Simulation summary

Mn2Sc2SiGe [Pmn2_1, orthorhombic]
functional: HSE06
remark: not the ground state
formation energy: -0.6 eV/atom

tetragonal diruthenium trisilicide
functional: MACE-MPA-0 (machine-learned potential)
formation energy: -0.6 eV/atom

TaMoS3Se [Pmc21]
functional: LDA
remark: doubtful: it includes the strain energy of another functional's geometry
formation energy: -1.0 eV/atom

RhY2Si3 [P6_3/mmc, hexagonal]
functional: r2SCAN+D3(BJ)-ATM
formation energy: -1.0 eV/atom

Ni3Sb [Pm-3m, cubic]
functional: LDA
remark: doubtful: it includes the strain energy of another functional's geometry
formation energy: -0.2 eV/atom
experiment: Ni3Sb (δ, Pmmn): formation enthalpy -0.195 eV/atom

PtIrRaSe6 [P312, trigonal]
functional: r2SCAN
formation energy: -0.5 eV/atom

Cu2ZnCdGa2S6 [P1]
functional: LDA
remark: doubtful: it includes the strain energy of another functional's geometry
formation energy: -0.7 eV/atom

ordered Ge0.375Sn0.375Si0.25 [Cm, monoclinic]
functional: PBEsol+D3(BJ)
remark: doubtful: it includes the strain energy of another functional's geometry
formation energy: 0.1 eV/atom

MoCa2N3 [P-1, triclinic]
functional: HSE06
formation energy: -0.9 eV/atom

AlZnNi4Zr2 [P-3m1, trigonal]
functional: LDA
remark: doubtful: it includes the strain energy of another functional's geometry
formation energy: -0.6 eV/atom

SrYAu2Zn2 [P-3m1]
functional: r2SCAN
formation energy: -0.7 eV/atom

MnAs2F12 [P-1, triclinic]
functional: r2SCAN+rVV10
formation energy: -2.5 eV/atom

ZrAg3KSe4 [P-43m, cubic]
functional: WC
formation energy: -0.7 eV/atom

Mo3As2P [R32]
functional: PBEsol
formation energy: -0.4 eV/atom

SnAg5 [C2/m, monoclinic]
functional: PBEsol
formation energy: 0.0 eV/atom

Ta6InSn [Pm-3]
functional: HSE06
remark: doubtful: it includes the strain energy of another functional's geometry
formation energy: 0.0 eV/atom

PtWTa2 [Ama2, orthorhombic]
functional: TPSS
remark: doubtful: it includes the strain energy of another functional's geometry
formation energy: -0.3 eV/atom

LaFI2 [P6_3/mmc, hexagonal], 2D form, 1 ML
functional: TPSS
remark: doubtful: it includes the strain energy of another functional's geometry
formation energy: -2.5 eV/atom

Zn3PtSc3Si2 [P-62m, hexagonal]
functional: PBEsol
formation energy: -0.8 eV/atom

PdZrSc2 [P4/mmm, tetragonal]
functional: r2SCAN+SOC
formation energy: -0.5 eV/atom

V2TaNa9Te12 [P3m1, trigonal]
functional: PBEsol
formation energy: -0.5 eV/atom

RuFe5Ti3Ge3 [Imm2, orthorhombic]
functional: LDA
remark: doubtful: it includes the strain energy of another functional's geometry
formation energy: -0.6 eV/atom

Si3CN4 [Pm, monoclinic]
functional: PBEsol
formation energy: -0.5 eV/atom

V2SeS [Pmc21]
functional: PET-OMat-S (machine-learned potential)
formation energy: -0.7 eV/atom